Computed values

ωB97M-V//ωB97X-D3(BJ) predicts that gaseous AuMe2(PMe3) (name: dimethyl(trimethylphosphine)gold) (remark: not checked against measurements) has a vertical ionization energy of 6.27 eV, an IE_ad of 5.83 eV, a vertical EA of 0.46 eV, an EA_ad (anion is a loosely bound fragment complex) of 2.03 eV and a VDE (fragmented anion, loosely held together) of 3.70 eV.

B2GP-PLYP-D3(BJ)//ωB97X-D3(BJ) predicts that gaseous In(OAc)3 (name: tris(acetato)indium) (remark: not checked against measurements) has a vertical ionization energy of 10.83 eV, an adiabatic ionization energy (AIE) including structural rearrangement of the cation of 9.68 eV, an electron affinity (adiabatic) of 0.90 eV and a vertical photodetachment energy of the anion of 3.01 eV.

PBE0-D3(BJ)//ωB97X-D3(BJ) predicts that gaseous SiH3(NMe2) (name: (dimethylamino)silane) (remark: not checked against measurements) has a vertical ionization energy of 8.37 eV and an IE_ad of 7.92 eV.

B2GP-PLYP-D3(BJ)//ωB97X-D3(BJ) gives gaseous SnOCl2 (name: dichlorooxotin) (remark: not checked against measurements) a vertical ionization energy of 10.49 eV, an IE_ad of 10.03 eV, a vertical EA of 1.67 eV, an electron affinity (adiabatic) of 2.79 eV and a vertical photodetachment energy of the anion of 4.16 eV.

ωB97M-V//ωB97X-D3(BJ) gives gaseous SiClI3 (name: chlorotriiodosilane) a vertical ionization energy of 9.58 eV.

r2SCAN-D4//ωB97X-D3(BJ) gives gaseous PbI4 (name: lead tetraiodide) (remark: not checked against measurements) a vertical ionization energy of 8.96 eV, an IE_ad of 8.89 eV and an electron affinity (adiabatic) of 3.82 eV.

r2SCAN-D4//ωB97X-D3(BJ) gives gaseous GaMe2(OH) (name: hydroxodimethylgallium) (remark: not checked against measurements) a vertical ionization energy of 9.57 eV and an IE_ad of 8.91 eV.

r2SCAN-D4//ωB97X-D3(BJ) gives gaseous AlCl2(NEtMe) (name: dichloro(ethylmethylamido)aluminium) (remark: this method's mean absolute error is over its lab check's limit) a vertical ionization energy of 8.51 eV.

B2GP-PLYP-D3(BJ)//ωB97X-D3(BJ) gives gaseous As(SiH3)2 (name: bis(silyl)arsenic) (remark: not checked against measurements) a vertical ionization energy of 8.79 eV, an adiabatic ionization energy (AIE) including structural rearrangement of the cation of 7.90 eV, a vertical EA of 1.89 eV, an electron affinity (adiabatic) of 2.11 eV and a vertical photodetachment energy of the anion of 2.33 eV.

ωB97M-V//ωB97X-D3(BJ) gives gaseous GaMe(Me-amd) (name: (N,N'-dimethylacetamidinato)(methyl)gallium) (remark: not checked against measurements) a vertical ionization energy of 6.33 eV, an IE_ad of 5.09 eV, a vertical EA of 0.21 eV, an electron affinity (adiabatic) of 0.84 eV and a vertical photodetachment energy of the anion of 1.29 eV.

ωB97M-V//ωB97X-D3(BJ) predicts that gaseous P(tBu) (name: (tert-butyl)phosphorus) (remark: not checked against measurements) has a vertical ionization energy of 8.53 eV, a vertical EA of 0.77 eV, an electron affinity (adiabatic) of 0.87 eV and a vertical photodetachment energy of the anion of 0.88 eV.

PBE0-D3(BJ)//ωB97X-D3(BJ) predicts that gaseous AlF2 (name: aluminium difluoride) (remark: not checked against measurements) has a vertical ionization energy of 9.70 eV, a vertical EA of 1.64 eV, an electron affinity (adiabatic) of 1.89 eV and a vertical photodetachment energy of the anion of 2.21 eV.